## Q³ α-cristobalite SiO2(101) surface (4.9 SiOH nm⁻²), band of the bend of OH bonded to Si (mixed with the motion of the slab's own bonds; Si-O stretch of OH bonded to Si; 4 modes per cell) at the reacting site before the step O-H* + HfCp(NMe2)3 → O-Hf(C5H5)(NMe2)2* + HNMe2, 1.6 nm² per periodic cell
DFT (PBEsol) results
remark: such values missed their lab check in r2SCAN+rVV10
harmonic wavenumber (intensity-weighted mean): 977 cm-1

## pre-reaction complex of the gas-phase insertion SiCl(CH3)3 + SiH2 → CH3Si(CH3)2SiH2Cl, total electron spin 0
PW6B95-D3(BJ)//ωB97X-D3(BJ) results
remark: not checked against measurements
enthalpy at 298 K relative to the separated reactants: -51.9 kJ/mol

## TaSi2 (P6222), 0.2 at.% excess Si
PBEsol + dilute-defect thermodynamics results
remark: the same calculation in r2SCAN missed its lab check on diffusion in compounds
effective activation energy at 300 °C of diffusion by the Si vacancy, formation plus migration (along c): 3.98 eV
effective activation energy at 300 °C of diffusion by the Ta antisite-vacancy pair, formation plus migration (along c): 9.63 eV
effective activation energy at 300 °C of diffusion by the Si interstitial, formation plus migration (along c): 3.67 eV

## wurtzite Al0.75Sc0.25N with La on 8.33% of the cation sites, (0001) film at +1% biaxial strain, one quasi-random Al32Sc12La4N48 cell
DFT-LDA results
remark: the same calculation in r2SCAN+rVV10 missed its lab check
electromechanical coupling kt²: 21.2 %

## ZrO2:Cd (9.38 cat%) in the monoclinic P21/c phase with compensating V_O on 4.69% of sites, σ = 0, single SQS configuration, Zr29Cd3O61
HSE06 on r²SCAN+rVV10 geometries results
remark: not checked against measurements; the polar phase is strongly distorted
highest filled level relative to the polar Pca21 phase's (aligned at the anions): -0.08 eV
lowest empty level relative to the polar Pca21 phase's (aligned at the anions): -0.32 eV

## reaction Al(CH3CH(CH2)CH3)3(g) + Ir(acac)(CO)2(g) → IrAl(s) + CH3C(O)CHCCH2(g) + 2 CH3C(CH2)CH3(g) + CH3CCH(g) + 3 CO(g) + 4 H2(g), acac: acetylacetonate
optB88-vdW//rev-vdW-DF2 results
remark: this method missed its lab check, putting depositions too far uphill
electronic reaction energy: 7.56 eV
reaction free energy with each gas at 1 bar (200 °C): 0.01 eV
reaction free energy with each gas at 1 bar (300 °C): -1.30 eV
reaction free energy with each gas at 1 bar (400 °C): -2.62 eV

## hydroxylated monoclinic ZrO2(-111) facet bearing 4.5 bridging OH groups per square nanometer, H2O adsorbed on a full inhibitor layer of 3-hexyne (bound by hexyne + H* → C6H11*; 3.0 per nm²), in-plane cell area 1.33 nm²
HSE06-D3(BJ)//r²SCAN+rVV10 results
remark: r2SCAN+rVV10 missed its lab check on layers' densities and losses
molecular adsorption energy (negative if bound): -1.19 eV

## interstitial hydrogen in amorphous indium zinc oxide (In:Zn = 1:5), site mean
HISS + transition-state theory with r²SCAN prefactors results
remark: a learned potential made the glass; not checked against measurements; only 9 of 24 sites gave a value; a larger cell would probably lower r2SCAN's barrier at most sites
log10 of the lowest-barrier hop's rate per second (charge -1, from H on metal to a hydroxyl, at 100 °C): -3.5
log10 of the lowest-barrier hop's rate per second (charge -1, from H on metal to a hydroxyl, at 250 °C): 1.2
log10 of the lowest-barrier hop's rate per second (charge -1, from H on metal to a hydroxyl, at 400 °C): 3.9

## a-In–Ga–Zn–O with cation ratio In:Ga:Zn = 4:2:3, O atom (bonded to 2 In and 1 Zn; 3.22 Å from the defect) at an O vacancy (charge 0; the missing O was bonded to 1 In, 1 Ga and 1 Zn; nearest metals In at 1.4 Å, Zn at 1.9 Å, Zn at 2.7 Å, Ga at 3.1 Å and In at 3.4 Å)
r2SCAN meta-GGA results
remark: such values missed their lab check; a learned potential made the glass
quadrupole coupling C_Q of ¹⁷O: -3.00 MHz
field-gradient asymmetry η: 0.58

## monoclinic HfO2(001) ALD starting surface with 7.6 bridging hydroxyls (OH) per nm², reaction O-H* + Ti(OiPr)4 → O-Ti(OiPr)3* + iPrOH (first ligand exchange), in-plane supercell area 1.06 nm²
r²SCAN+rVV10 results
zero-point correction to the adsorption energy before reaction: 0.02 eV
zero-point correction to the reaction energy (from the separated reactants to the separated products): 0.01 eV

## holes self-trapped as a peroxide in the +2 charge state in amorphous indium gallium oxide (In:Ga atomic ratio 1:5), on atoms within a few Å of an O site at the top of the valence band, originally bonded to Ga at 1.77 Å, Ga at 1.79 Å, Fermi level at the conduction band minimum, against the perfect film
HISS results
remark: a learned potential made the glass; not checked against measurements, and a related check on crystals missed; one site in one model
formation energy (charge +2): 5.37 eV

## wurtzite ZnO (P63mc), Si on Zn's site next to a vacancy of Zn, charge +1, spin 1/2, about C1 symmetry, nucleus: Zn with 4 O at 1.94 to 2.00 Å, 2.0 Å from the atom with the most spin, the higher in isotropic coupling's size of 2 such
r²SCAN on HSE06 geometries results
remark: the isotropic part lacks core polarization
isotropic ⁶⁷Zn hyperfine coupling a: -20.2 MHz
axial ⁶⁷Zn hyperfine coupling b (A∥ = a + 2b): -2.39 MHz

## O-site vacancy in 1:3 In:Zn amorphous oxide (cation atomic ratio), simulation cell of 153 atoms, sample ID 2, Fermi level at the conduction band bottom, energies vs. ½O2
HSE06 (relaxed in HSE06) results
remark: a learned potential made the glass; not checked against measurements
lowest formation energy plus long-range migration barrier (charge +2): 3.16 eV

## 2H-WSe2 (P6_3/mmc, no. 194), Ni_W defect
DD-RSH-CAM results
remark: this method missed its lab check
lowest stable charge: -2 e

## AlN(10-10), with one F on each top Al and one H on each top N, after adsorbing 2.2 HF per nm², 0.93 nm² slab cell
r²SCAN+rVV10 results
remark: a rebuilt layer, which a real surface needn't reach; from a provisional projection
mean ICOHP of the intact back bonds to N before the modification (surface Al bonded to 1 F of the added atoms): -5.63 eV
mean ICOHP of the intact back bonds to N after the modification (surface Al bonded to 1 F of the added atoms): -5.90 eV

## Al/Nb co-substituted Pca2₁ HfO2 (Al on 12.5% of cation sites, Nb on 12.5% of cation sites), zero stress, single Hf24Al4Nb4O64 SQS, single domain, axis 1 ∥ long axis, axis 3 ∥ P (fluorite reference)
DFT (PBEsol) results
remark: not checked against measurements
piezoelectric constant e33: -2.00 C/m²
piezoelectric constant e31: -3.53 C/m²
piezoelectric constant e32: -1.99 C/m²
piezoelectric constant e15: -0.66 C/m²
piezoelectric constant e24: 0.47 C/m²